First-principles data

LDA run on Li5PS4Cl2 (space group Amm2), +1.5% uniaxial strain along [010] finished: reciprocal of the direction-averaged inverse hole effective mass = 1.305 m_0, elastic strain energy = 0.403 meV/atom, uniaxial stress σ (positive in tension) = 0.588 GPa
r²SCAN+rVV10 run on Mo3Se8W (space group #25) finished: reciprocal of the direction-averaged inverse hole effective mass = 0.845 m_0
r2SCAN run on BaBi2Te4, isolated sheet finished: reciprocal of the direction-averaged inverse hole effective mass = 0.592 m_0
mBJ run on N4NbO4Ta3 (space group #8), +3% equibiaxial strain in (001) (remark: doubtful) finished: reciprocal of the direction-averaged inverse hole effective mass = 1.532 m_0
LDA run on Mg2O5Zn3 (space group #166), pressure: 6 GPa finished: reciprocal of the direction-averaged inverse hole effective mass = 1.202 m_0
r2SCAN run on NaLiMg2F6 (space group Amm2), at 5 GPa finished: reciprocal of the direction-averaged inverse hole effective mass = 2.266 m_0
r2SCAN run on Pb4SSeTe2 (space group #25), +1.6% equibiaxial strain in (001) finished: reciprocal of the direction-averaged inverse hole effective mass = 0.139 m_0
vdW-DF run on BaO6SrZr2 (space group #225), pressure: 16 GPa finished: reciprocal of the direction-averaged inverse hole effective mass = 1.177 m_0
PBE run on Ag3CsO2 (space group #164) finished: reciprocal of the direction-averaged inverse hole effective mass = 0.769 m_0, elastic tensor component C11 = 26.52 GPa, elastic tensor component C12 = 14.46 GPa, elastic tensor component C13 = 5.31 GPa, elastic tensor component C33 = 11.80 GPa
rev-vdW-DF2 run on hexagonal BN (remark: doubtful) finished: reciprocal of the direction-averaged inverse hole effective mass = 0.989 m_0
PBE run on AlGaIn2O6 (space group #146), -1.6% equibiaxial strain in (0001) (remark: doubtful) finished: reciprocal of the direction-averaged inverse hole effective mass = 2.063 m_0
PBEsol run on Ca3Cl3P (space group #221), in the Ca3AsCl3 lattice finished: reciprocal of the direction-averaged inverse hole effective mass = 0.430 m_0
PBEsol run on 3C-SiC (space group F-43m) finished: reciprocal of the direction-averaged inverse hole effective mass = 0.487 m_0 [experiment: hole mass 0.45 m_e (3C)]
RPBE run on SnSi3O8 (space group C2) (remark: doubtful) finished: reciprocal of the direction-averaged inverse hole effective mass = 4.243 m_0
PBE run on As2Cl2Na3V (space group #42) finished: reciprocal of the direction-averaged inverse hole effective mass = 0.907 m_0
PBEsol run on Cd3S3SeZn (space group #156) finished: reciprocal of the direction-averaged inverse hole effective mass = 0.314 m_0
r2SCAN run on AgAlMo2O8 (space group #13) (remark: doubtful) finished: reciprocal of the direction-averaged inverse hole effective mass = 2.623 m_0
PBEsol run on YScInN3 (space group Imm2), +3.6% shear strain between [001] and [100] (remark: doubtful) finished: reciprocal of the direction-averaged inverse hole effective mass = 0.612 m_0
PBE run on Cr2LaO6Y (space group #146), pressure: 5 GPa finished: reciprocal of the direction-averaged inverse hole effective mass = 5.264 m_0, maximum spin magnetic moment on a single atom = 2.208 μB
r2SCAN run on F6K2Sn (space group #147) (remark: doubtful) finished: reciprocal of the direction-averaged inverse hole effective mass = 6.544 m_0
LAK run on BeO4Te (space group #82) (remark: doubtful) finished: reciprocal of the direction-averaged inverse hole effective mass = 2.430 m_0
mBJ run on BaCaHf2O6 (space group #123) (remark: doubtful) finished: reciprocal of the direction-averaged inverse hole effective mass = 1.501 m_0
LDA run on trigonal Se finished: reciprocal of the direction-averaged inverse hole effective mass = 0.445 m_0 [experiment: hole mass 1.4 m_e (trigonal, density-of-states)]
PBEsol run on Cl2CsIn (space group #63), in the CsNaCl2 lattice finished: reciprocal of the direction-averaged inverse hole effective mass = 0.587 m_0